formula, space group, system, expt., theory, remark, result
Sr4MoAlO8, Cmmm, -, -, DFT-r2SCAN, -, lattice constant a 5.405 Å; lattice constant b 12.65 Å; lattice constant c 5.459 Å
monoclinic HfTaS₂Se₂, "Cm, No. 8", "2D sheet, 1L nanosheet", -, optB88-vdW, -, cleavage energy 0.47 J/m²
orthorhombic calcium indium nitride (Ca₃InN₃), "Cmcm, No. 63", "(001) surface plane, 5.0 Å thick layer", -, vdW-DF-C09, -, electron affinity 2.59 eV
cubic intermetallic Na₁₀SrSn₁₂, "I4̄3m, No. 217", "neutral vacant Na site (16-fold site), calculated in a cell of 46 atoms", -, DFT-PBEsol, -, computed widest gap near the Fermi level 0.639 eV; computed gap between filled and empty levels 0.000 eV
rhombohedral magnesium rhodium germanide (Mg₂Rh₃Ge₂), "R3̄m, No. 166", "(101̄1) surface plane, 10.9 Å thick layer", -, PET-MAD-S 1.6 (machine-learned potential), -, surface energy 1.60 J/m²
Y2AuCuSi2, P-6m2, "neutral Si vacancy (next to 3 Au), 24-atom cell, from the pure elements", -, MACE-MPA-0 (machine-learned potential), -, formation energy 1.77 eV
α-GeTe, R3m, "Fe substituting for Ge, 12.5% Fe", "undoped GeTe (R3m): optical gap = 0.8 eV (crystalline, approximate absorption edge, probably Burstein-shifted above the true gap)", LDA+U+SOC, doubtful, computed widest gap near the Fermi level 0.452 eV
Ca8RhAg2, C2/m, "(100) surface, 8.7 Å film", -, DFT-r2SCAN, -, surface energy 0.62 J/m²
HgGeS, -, "(11-20) film, about 9 Å thick, with Si for the outermost Ge", -, DFT-PBEsol, -, computed smallest direct gap 0.907 eV
orthorhombic Zn₂AlNO₂, "Cmc2₁, No. 36", "(100) surface plane, 14.2 Å thick layer", -, WC, -, ionization potential 5.62 eV
cubic intermetallic ZrRuCoGa, "F4̄3m, No. 216", "(110) surface plane, 6.5 Å thick layer", -, DFT-PBEsol, -, work function 4.30 eV
cubic CrSbSe, "P2₁3, No. 198", -, -, PET-OMat-S (machine-learned potential), -, bulk modulus 70 GPa
monoclinic Sn₆Te₃Se₂, "C2/m, No. 12", -, -, DFT-HSE06, -, density of states within about 0.4 eV of the Fermi level 0.312 states/eV per atom
tetragonal barium niobium oxide (Ba₂Nb₅O₉), "P4/mmm, No. 123", "Ra incorporated on the Ba sublattice, 1/4 substitution", -, BEEF-vdW, -, substitution energy 0.46 eV
monoclinic intermetallic HfPd₂Au₆, "C2/m, No. 12", "(100) surface plane, 11.7 Å thick layer", -, TM, -, computed band gap 0.00 eV
rhombohedral intermetallic Pt₃Ni, "R3̄m, No. 166", "(112̄0) surface plane, 6.8 Å thick layer", -, DFT-HSE06, -, work function 4.79 eV
rhombohedral yttrium rhodium aluminum germanide (YRhAl₄Ge₂), "R3̄m, No. 166", "Ni incorporated on the Rh sublattice, 1/4 substitution", -, DFT-r2SCAN, doubtful, substitution energy 0.89 eV
rhombohedral intermetallic Ag₆InAl, "R3̄, No. 148", "(112̄0) surface plane, 11.5 Å thick layer", -, optB86b-vdW, -, density of states within about 0.2 eV of the Fermi level 0.279 states/eV per atom
cubic Cs₂SiH₆, "Fm3̄m, No. 225", -, -, DFT-r2SCAN, -, hole mass (harmonic mean over directions) 2.118 m_e
rhombohedral titanium chromium carbide (TiCrC), "R3m, No. 160", "neutral Cr self-interstitial, calculated in a cell of 36 atoms", -, DFT-r2SCAN, -, largest shift of a host atom 0.334 Å
hexagonal Mo₂STe₃, "P6̄m2, No. 187", -, -, r²SCAN+rVV10, -, lattice constant a 3.441 Å; lattice constant c 27.51 Å
SnHfSi2O7, C2, "B substituting for Si, 16.7% B", -, DFT-HSE06, -, computed widest gap near the Fermi level 1.933 eV; computed gap between filled and empty levels 1.512 eV; net spin moment of the cell 1 μB; largest spin moment on one atom 0.234 μB
orthorhombic Cu₂CdSiS₄, "Pmn2₁, No. 31", "Se incorporated on the Cu sublattice, 1/8 substitution", -, DFT-r2SCAN, -, substitution energy 2.51 eV
ScIn2AlN4, R3m, -, -, DFT-PBEsol, -, bulk modulus 204 GPa
Rh5NiIn6, P2/m, "neutral In vacancy (next to 6 In, 1 Ni and 7 Rh), 24-atom cell, from the pure elements", -, DFT-r2SCAN, -, formation energy 2.02 eV
orthorhombic barium selenide (Ba₂Se₃), "Cmc2₁, No. 36", -, -, DFT-HSE06, doubtful: it includes the strain energy of another functional's geometry, formation energy -1.75 eV per atom
Pd3Ag2S, P4132, "neutral Pd-on-S antisite, 24-atom cell", -, BLYP, -, density of states within about 0.4 eV of the Fermi level 0.430 states/eV per atom
TaRu5Si4, P4/mmm, -, -, PET-OMAD-S (machine-learned potential), -, bulk modulus 248 GPa
cubic intermetallic Mn₂FeSn, "F4̄3m, No. 216", -, -, PET-OMat-S (machine-learned potential), -, longitudinal speed of sound in a polycrystal 4.622 km/s; transverse speed of sound in a polycrystal 2.488 km/s; elastic Debye temperature 347.0 K
trigonal intermetallic Ru₂Cu₇Al₃, "P3m1, No. 156", "neutral vacant Cu site (next to 3 Al and 8 Cu), 36-atom cell, μ_i = μ_i(pure element)", -, MS1, doubtful: it includes the strain energy of another functional's geometry, formation energy 0.48 eV
monoclinic strontium scandium silver telluride (SrScAgTe₃), "P2₁/m, No. 11", "(010) surface plane, 8.5 Å thick layer", -, DFT-HSE06, -, computed band gap 2.08 eV
yttrium gallium arsenide (Y₆GaAs₂), -, "(101̄0) surface slab, ca. 14 Å thick, in the ordered crystal's own setting, outermost Y sites occupied by La", -, DFT-HSE06, -, computed band gap 0.00 eV